Calculated properties

| crystal | space group | theory | ΔE_f [eV atom⁻¹] |
|---|---|---|---|
| MoRhCu | Imm2 | PBEsol | -0.06 |
| Li3NbO4 | No. 12 | PBEsol | -2.47 |
| MgHfIrTl | No. 216 | PBEsol | -0.24 |
| Zr3NbSi4 | No. 6 | HSE06 | -0.93 |
| TiPtAg | No. 129 | HSE06 | -0.60 |
| HfNi2Si2 | No. 139 | r2SCAN | -0.77 |
| Sr3CaHg2Ge2 | P-4m2 | PBEsol | -0.62 |
| Ga2AlN2As | No. 156 | r2SCAN | -0.45 |